Calculated properties

formula, space group, theory, remark, result
Cs1 I6 La1 Na2, "R3, rhombohedral", WC, doubtful, hole eff. mass (directional harmonic avg.) 1.547 mₑ
Be1 K3 P2 Rb1, "R3m, rhombohedral", r²SCAN+D3(BJ)-ATM, doubtful, hole eff. mass (directional harmonic avg.) 3.025 mₑ
half-Heusler TaFeSb, -, r2SCAN meta-GGA, -, hole eff. mass (directional harmonic avg.) 0.918 mₑ
Ga2 S1 Se2, "Cm, monoclinic", HSE06+D3(BJ), -, "hole eff. mass (directional harmonic avg.) 0.516 mₑ; highest phonon frequency at q = 0 for the cell used in the calculation 366.5 cm-1; energy of mixing ΔE_mix (reference states: Ga2S3 and Ga2Se3, both in space group Cmc21) 12.47 meV/atom"
F7 K1 Lu1 Y1, "Amm2, orthorhombic", DFT (PBEsol), doubtful, hole eff. mass (directional harmonic avg.) 5.873 mₑ
Al1 O8 Sc1 Ta2, "P2/m, monoclinic", r2SCAN meta-GGA, -, hole eff. mass (directional harmonic avg.) 1.862 mₑ
In1 Li1 P1, "P-3m1, trigonal", r2SCAN meta-GGA, -, hole eff. mass (directional harmonic avg.) 0.224 mₑ
Si2STe3, Cm, SCAN+rVV10, -, hole eff. mass (directional harmonic avg.) 1.248 mₑ
F6 Li1 Mo1 Na2, "Fm-3m, cubic", r²SCAN+D3(BJ), doubtful, hole eff. mass (directional harmonic avg.) 5.330 mₑ
Mg5 S4 Te1, "R3m, rhombohedral", r2SCAN meta-GGA, -, hole eff. mass (directional harmonic avg.) 0.481 mₑ
Al5P2Sb3, Imm2, DFT (PBEsol), -, hole eff. mass (directional harmonic avg.) 0.317 mₑ; Hill shear modulus 34.41 GPa; VRH Young's modulus 87.60 GPa; Poisson's ratio (Voigt–Reuss–Hill average) 0.273; H_V (empirical estimate) 5.195 GPa
Cd3AsBr3, Pm, AM05, -, hole eff. mass (directional harmonic avg.) 0.231 mₑ
In2Al5P4As3, R3m, r2SCAN meta-GGA, -, hole eff. mass (directional harmonic avg.) 0.324 mₑ
Al1 Ga2 N4 Sc1, "P-42m, tetragonal", DFT (PBEsol), -, hole eff. mass (directional harmonic avg.) 1.615 mₑ; Hill shear modulus 74.11 GPa; VRH Young's modulus 195.1 GPa; elastic stiffness coefficient c11 238.3 GPa; elastic stiffness coefficient c12 150.2 GPa
Ac4N2Se2O, Cm, DFT (PBEsol), doubtful, hole eff. mass (directional harmonic avg.) 2.023 mₑ
C4 Si3 Ti1, "Amm2, orthorhombic", r2SCAN meta-GGA, doubtful, hole eff. mass (directional harmonic avg.) 1.977 mₑ
Mg2 Pb3 S5, "R-3m, rhombohedral", r²SCAN+rVV10, -, hole eff. mass (directional harmonic avg.) 0.253 mₑ
Ag1 Bi1 Cl6 Rb2, "Fm-3m, cubic", mBJ, -, hole eff. mass (directional harmonic avg.) 0.485 mₑ
CsBa2F5, I4/mmm, r²SCAN+rVV10+SOC, -, hole eff. mass (directional harmonic avg.) 3.901 mₑ
Ba1 Bi2 O3 S3, "Cm, monoclinic", TASK, doubtful, hole eff. mass (directional harmonic avg.) 2.163 mₑ
O8 Pb1 Sr6, "Fm-3m, cubic", DFT (PBEsol), doubtful, hole eff. mass (directional harmonic avg.) 4.675 mₑ
LiZrIrGe, F-43m, MS2, -, hole eff. mass (directional harmonic avg.) 0.632 mₑ
Cu6SnWSeS7, R3m, DFT (PBEsol), -, "hole eff. mass (directional harmonic avg.) 0.296 mₑ; Hill shear modulus 24.00 GPa; VRH Young's modulus 64.02 GPa; highest phonon frequency at q = 0 for the cell used in the calculation 435.4 cm-1; energy of mixing ΔE_mix (reference states: Cu6SnWSe8 and Cu6SnWS8, both in space group F-43m) 0.780 meV/atom; Poisson's ratio (Voigt–Reuss–Hill average) 0.334"
Ba2 Cl1 Ga1 O3, "P4/nmm, tetragonal", r2SCAN meta-GGA, -, hole eff. mass (directional harmonic avg.) 1.676 mₑ
Pt4 S7 Te1, "R3m, rhombohedral", optB88-vdW, doubtful, hole eff. mass (directional harmonic avg.) 1.241 mₑ
Mg1 Mo1 O6 Ra1 Sr1, "F-43m, cubic", HSE06 hybrid DFT, doubtful, hole eff. mass (directional harmonic avg.) 1.669 mₑ
Ba2 Ga1 O6 Ta1, "P4/mmm, tetragonal", DFT-LDA, doubtful, hole eff. mass (directional harmonic avg.) 1.384 mₑ
Cs1 Ga1 Te2, "P-1, triclinic", DFT (PBEsol), -, hole eff. mass (directional harmonic avg.) 0.817 mₑ; structural energy difference relative to the C2/c form 2.07 meV/atom
K1 Na3 O10 S4, "Pm, monoclinic", DFT (PBEsol), doubtful, hole eff. mass (directional harmonic avg.) 5.918 mₑ
Ge3Si7, I-4m2, DFT (PBEsol), -, hole eff. mass (directional harmonic avg.) 0.185 mₑ; Hill shear modulus 58.15 GPa; VRH Young's modulus 142.4 GPa; elastic stiffness coefficient c11 171.9 GPa; elastic stiffness coefficient c12 30.64 GPa
In1 S3 Sb1, "Cmc21, orthorhombic", DFT-LDA, -, hole eff. mass (directional harmonic avg.) 0.491 mₑ
Cd1 Pb4 Sn1 Te6, "P-3m1, trigonal", r2SCAN meta-GGA, -, hole eff. mass (directional harmonic avg.) 0.167 mₑ